First-principles data

crystal & space group & case & method & remark & result \\
\hline
Hf$_{5}$TaRu$_{6}$ & Immm, #71 & (001) surface, 20.3 Å film & r2SCAN+SOC & doubtful: it includes the strain energy of another functional's geometry & γ$_{surf}$ 2.26 J m⁻² \\
BaH$_{2}$O$_{7}$Cl$_{2}$ & C2/c, #15 & selenium at the chlorine position (Se$_{Cl}$), 1 in 4 & AM05 & - & net spin magnetization integrated over the cell 1 μ_B; maximum site-projected spin moment 0.195 μ_B \\
In7P4Sb3 & P1 & neutral P vacancy (site 3 of 4), 28-atom cell, from the pure elements & PBEsol & - & ΔE$_{f}$ 2.06 eV \\
HfTaSnS6 & P3m1 & - & r2SCAN+rVV10 & - & electronic DOS in a window of about ±0.4 eV centered on the Fermi energy 0.229 states/eV per atom \\
Zn$_{4}$Ge$_{4}$TeSe$_{3}$ & P3m1, #156 & - & PBEsol & doubtful: the cell and its end members may not have kept one structure & enthalpy of mixing ΔH$_{mix}$ from the P3m1 end members ZnGeTe and ZnGeSe 9.011 meV per atom \\
MgTa$_{2}$O$_{6}$ & P4$_{2}$/mnm, #136 & zirconium at the tantalum position (Zr$_{Ta}$), 1 in 8 & r²SCAN & - & a 4.741 Å; unit-cell edge length c 9.254 Å; doped-site bond distance d$_{avg}$, averaged over the 6 nearest neighbours 2.084 Å; atomic volume change ΔΩ/Ω$_{0}$ 1.397 % \\
Rb$_{6}$HgS$_{4}$ & P6$_{3}$mc, #186 & thallium at the mercury position (Tl$_{Hg}$), 1 in 4 & vdW-DF-C09 & doubtful: the moment doesn't fit the electron count, so bands are partly filled on this k-mesh & net spin magnetization integrated over the cell 0.778 μ_B; maximum site-projected spin moment 0.147 μ_B \\
BaSi$_{2}$ & R-3m, #166 & lanthanum at the barium position (La$_{Ba}$), 1 in 8 & PBEsol+D3(BJ) & doubtful & electronic DOS in a window of about ±0.4 eV centered on the Fermi energy 0.330 states/eV per atom \\